Calculated properties

compound & space group & case & theory & remark & result & experiment \\
\hline
CaLaAuSSe2 & Cmcm & - & HSE06 hybrid DFT & - & calculated minimum direct energy gap 1.963 eV & - \\
YAgSe2 & C2/m & +3% biaxial strain in the (100) plane & r2SCAN meta-GGA & - & a-axis lattice constant 15.46 angstrom; lattice constant b 4.315 angstrom; unit-cell edge length c 7.432 angstrom; mass density 5.419 g/cm3; mean distance to the closest neighbouring atom 2.711 angstrom; shortest bond length from Ag to its first coordination sphere 2.629 angstrom & unstrained YAgSe2 (orthorhombic, AgErSe2 type, P212121): density 5.79 g/cm³ (X-ray density) \\
triclinic In$_{4}$ZrTe$_{4}$ & P$\bar{1}$, #2 & - & PET-OMAD-S+D3(BJ) (machine-learned potential) & - & E$_{f}$ -0.35 eV per atom & - \\
3R-molybdenum(IV) selenide & R3m, #160 & uniaxially strained by +2% along [0001] & r2SCAN+D3(BJ) & - & hole conductivity effective mass (directional harmonic mean) 0.965 m_0; elastic strain energy 0.853 meV/atom; tension-positive uniaxial stress 0.793 GPa & MoSe2 (phase not stated): hole mass 0.75 m_e (monolayer, spin-resolved, heavier of two spin-split valence bands) \\
cubic NbMnRuGa & F$\bar{4}$3m, #216 & - & GGA-PBEsol & without LO-TO splitting & highest phonon wavenumber at q = 0 (without LO–TO splitting) 235 1/cm & - \\
ε-tantalum(III) nitride & P$\bar{6}$2m, #189 & uniaxially strained by +1% along [1$\bar{1}$00] & DFT-LDA & doubtful: the average over energy may be far from the value at the Fermi level itself, and can even change the other way & mean density of states in a window of roughly ±0.2 eV centred on E$_{F}$ 0.105 states/eV per atom & - \\
tetragonal TiNbCo$_{2}$Cu & P4$_{2}$/mnm, #136 & - & r2SCAN meta-GGA & - & mass density 7.959 g/cm3; mean distance to the closest neighbouring atom 2.445 angstrom; a-axis lattice constant 6.793 angstrom; unit-cell edge length c 5.828 angstrom & - \\
Rh₂SrBaO₆ & P3m1, trigonal & (0001) plane strained biaxially by +1.2% & PET-OMat-S (machine-learned potential) & - & elastic strain energy 1.825 meV/atom; mean in-plane normal stress in the tension-positive convention 1.567 GPa & - \\
trigonal TeAs$_{2}$ & P$\bar{3}$m1, #164 & 1 GPa & HSE06+D3(BJ) & - & calculated E$_{g}$ 0.00 eV & - \\
monoclinic CrFeSe$_{2}$F$_{2}$ & Pm, #6 & - & rev-vdW-DF2 & - & mass density 5.079 g/cm3; mean distance to the closest neighbouring atom 2.204 angstrom; a-axis lattice constant 5.370 angstrom; lattice constant b 3.278 angstrom; unit-cell edge length c 5.643 angstrom; lattice parameter β (conventional cell) 90.11 degrees & - \\
AgCuZnGeTe4 & I-4 & +1% biaxial strain in the (001) plane & SOGGA & - & mean density of states in a window of roughly ±0.2 eV centred on E$_{F}$ 0.110 states/eV per atom; elastic strain energy 0.867 meV/atom; mean in-plane normal stress in the tension-positive convention 0.509 GPa & - \\
AsCl5 & C2/m & at 0.5 GPa & r2SCANh & - & calculated E$_{g}$ 2.22 eV & - \\